Simulation summary

Formula & Space group & Case & Method & Bond length B-O (the shortest at the defect) [Å] \\
\hline
wurtzite BeO & P6₃mc & Be-site B next to a vacant Be site (B_Be–Va_Be), defect charge -1, Cs point symmetry & RPBE at r2SCAN's lattice & 1.424 \\